BEEF-vdW run on SrIn₂Se₄ (#97) finished: bulk modulus = 25 GPa
PET-OMat-S (machine-learned potential) run on Ti₂RuSi₂ (#71) finished: bulk modulus = 171 GPa
PET-OMat-S (machine-learned potential) run on YSc₂In₃N₆ (#156) finished: bulk modulus = 166 GPa
Stillinger-Weber (force field) run on Hg3Zn5S5Se3 (P3m1) finished: bulk modulus = 76 GPa
MACE-MPA-0 (machine-learned potential) run on Zr6CSb (R-3) finished: bulk modulus = 107 GPa
GGA-PBEsol run on Hf₂TiZrN₄ (#10) finished: bulk modulus = 274 GPa
GGA-PBEsol run on Hf₄Nb₄NiPd₃ (#107) finished: bulk modulus = 160 GPa
GGA-PBEsol run on BeO (P63/m) finished: bulk modulus = 173 GPa [experiment: BeO (wurtzite, P63mc): bulk modulus = 224.4 GPa (298 K, adiabatic, Hill average from single-crystal constants, ultrasonic pulse)]